DFT results

Calculations on ZnAl2Te (zinc aluminum telluride) (P4/mmm, no. 123) with r2SCAN+rVV10 yield a width of the energy window where the principal components of Re ε differ in sign of 0.00 eV, a CIELAB chroma of 10, a L* value of 88, a redness (a*) of 2, a b* (yellowness/blueness) of 10 and a plasma energy (minimum over polarisation directions) of 7.23 eV.
Calculations on InBi2Te (R-3m) with r2SCAN+rVV10 yield a width of the energy window where the principal components of Re ε differ in sign of 0.00 eV, a CIELAB chroma of 2, a L* value of 95, a redness (a*) of 1, a b* (yellowness/blueness) of 2 and a plasma energy (minimum over polarisation directions) of 8.18 eV.
With r2SCAN meta-GGA, we obtain for Sn12As2P7 (P3m1) a width of the energy window where the principal components of Re ε differ in sign of 0.00 eV, a CIELAB chroma of 2, a L* value of 87, a redness (a*) of 0.00, a b* (yellowness/blueness) of -2 and a plasma energy (minimum over polarisation directions) of 3.72 eV.
With r2SCAN meta-GGA, we obtain for PtIn2 (Fm-3m) a width of the energy window where the principal components of Re ε differ in sign of 0.00 eV, a CIELAB chroma of 29, a L* value of 83, a redness (a*) of 7, a b* (yellowness/blueness) of 28 and a plasma energy (minimum over polarisation directions) of 7.96 eV.